We ran rev-vdW-DF2 on an ordered monolayer of the thiol C6H5F9S (R-SH → RS* + H*, R = 1H,1H,2H,2H-perfluorohexyl, H* on a surface anion) on WO3(001) (monoclinic, clean surface) (coverage 3.69 molecules nm⁻², 2 per surface cell) (remark: this kind of calculation missed its lab check; protons moved, so the layer isn't quite the equation's product) and found that its coating thickness t (highest atom of the surface before coating to highest atom of the monolayer, H ignored) is 8.0 Å. We ran HSE06 on r²SCAN geometries on a Ga atom (bonded to 5 O; 3.94 Å from the defect) at an O vacancy holding two H (charge +2; as one H on metal and a hydroxyl; the missing O was bonded to 3 Zn; nearest metals Zn at 1.8 Å, Zn at 2.2 Å, Zn at 2.5 Å, Zn at 3.2 Å and In at 3.7 Å) in amorphous InGaZnO4 (cooled at 270 K/ps) (remark: such values missed their lab check; a learned potential made the glass) and found that its C_Q (e²qQ/h) of ⁷¹Ga is -10.0 MHz. We ran DFT-HSE06 on Ta_Al in B3 aluminum phosphide (uncharged, 2 unpaired e⁻) and found that its d(Ta–P) for the 4 closest P atoms is 2.44 Å and its stretching force constant between tantalum and each of its 4 nearest phosphorus atoms is 9.7 eV/Å². We ran r²SCAN on HSE06 geometries on B_Mg in MgO (magnesium oxide) [Fm-3m, no. 225] (charge 0, spin 1/2, about C3v symmetry, nucleus: O with 5 Mg at 1.96 to 2.06 Å, 2.76 Å from the atom with the most spin, mean of 3 alike) and found that its e²qQ/h for ¹⁷O is 1.52 MHz and its site spin magnetisation (Voronoi-cell integration) is 0.040 electrons. We ran ωB97M-V//ωB97X-D3(BJ) on the dissociation of CHBr2⁻ into CHBr and Br⁻ in the gas phase (remark: not checked against measurements; a ground state's spin is unsure) and found that its 0 K dissociation energy is 1.36 eV. We ran PBE0-D3(BJ)//ωB97X-D3(BJ) on the gas-phase ion-pair formation e⁻ + Zn(CH2tBu)Cl → ZnCl⁻ + CH2tBu⁺ (rearranged) + e⁻ (remark: not checked against measurements) and found that its thermochemical reaction threshold ΔE(0 K) is 7.33 eV. When the gas-phase dissociation GeCl2(OEt) → GeCl(OEt) + Cl is calculated with r²SCAN-D4//ωB97X-D3(BJ) (remark: not checked against measurements), the bond dissociation energy at 0 K is 2.06 eV. When a C atom (in C6H18N3Si; bonded to 3 H and N; one of 6 alike) of reacted SiH(NMe2)3 (split into C6H18N3Si (on Ru) and H (on Ru)) on pristine RuAl (110) facet (coverage = 1.00/nm2) is calculated with r²SCAN ΔSCF on r²SCAN+rVV10 geometries (remark: not checked against measurements; other products may be lower), the initial-state part of the C 1s shift (relative to C bonded to 3 H and N in gaseous SiH(NMe2)3, after adding the adsorbate-free surface's work function) is 1.03 eV. When an In atom (with a share of the trapped electrons; neighbours O at 2.07, 2.15, 2.16 and 2.19 Å; nearest metal In at 2.87 Å; 2.19 Å from the defect) at an O vacancy (charge 0; the missing O was bonded to 4 In; nearest metals In at 1.8 Å, In at 2.2 Å, In at 2.3 Å, In at 2.4 Å and Ga at 3.6 Å) in amorphous indium-gallium oxide (3:1 In:Ga) is calculated with DFT-r2SCAN (remark: such values missed their lab check, which had only other elements; a learned potential made the glass), the ¹¹⁵In quadrupolar coupling constant C_Q is 236 MHz and the asymmetry parameter η of the electric field gradient tensor is 0.61. When the reaction HfCp2Cl2 → Hf(C5H5)2Cl* + Cl* (HfCp2Cl2 = dichlorobis(cyclopentadienyl)hafnium) at a full inhibitor layer of butanethiol (bound by BuSH → C4H9S* + ½ H2; 5.7 per nm²) on bare ruthenium(0001) (surface cell area 1.57 nm², p = 10 Pa) is calculated with transition-state theory on r²SCAN+rVV10 (remark: not checked against measurements; a surface atom is drawn up, over an unknown barrier; from a constrained structure, not a true saddle; the final products' energy is unknown; the inhibitors move aside, over an unknown barrier; with estimated vibrations), the log10 of the net rate per site in s⁻¹ at 150 °C, ignoring competing reactions is -65.0, the log10 of the net rate per site in s⁻¹ at 250 °C, ignoring competing reactions is -53.0 and the log10 of the net rate per site in s⁻¹ at 350 °C, ignoring competing reactions is -44.8. When NiAs-type platinum monobismuthide (r2SCAN-optimized geometry) is calculated with LAK + Boltzmann transport with a constant mean free path (remark: the same calculation in r2SCAN missed its lab check), the ordinary low-field Hall coefficient R_H for B ∥ a at 295 K (negative for electrons) is -1.25 ×10⁻¹⁰ m³/C, the low-field ordinary R_H (295 K, H ∥ c) is -1.45 ×10⁻¹⁰ m³/C and the direction-averaged initial slope dρ_H/dB of the ordinary Hall resistivity at 295 K (negative if electron-like) is -1.32 ×10⁻¹⁰ m³/C. We ran binary-encounter-Bethe (BEB) theory on Hartree-Fock orbitals with an ωB97M-V threshold on gaseous IrOCl3 (name: trichlorooxoiridium) (remark: not checked against measurements; Hartree-Fock's electronic state may differ from DFT's) and found that its Maxwellian electron-impact ionization rate coefficient at T_e = 2 eV is 2.3e-16 m³/s, its Maxwellian electron-impact ionization rate coefficient at T_e = 3 eV is 2.2e-15 m³/s, its Maxwellian electron-impact ionization rate coefficient at T_e = 5 eV is 1.6e-14 m³/s and its Maxwellian electron-impact ionization rate coefficient at T_e = 10 eV is 9.1e-14 m³/s.